Calculated properties

[DFT-HSE06] AsB2P (I-42d, no. 122), +0.8% uniaxial strain along [001]: mean electron effective mass = 0.29 m_e
[DFT-PBEsol] F6NaRe (Fm-3m, no. 225): bulk modulus = 24 GPa
[DFT-PBEsol] Ca5Pb4Al (P4/mmm): volume = 28 Å³/atom
[LAK] FeInNbRu (F-43m, no. 216), +3% biaxial strain in the (001) plane, other dimensions held: energy relative to the unstrained cell = 35.91 meV/atom, mean in-plane stress, positive in tension = 11.51 GPa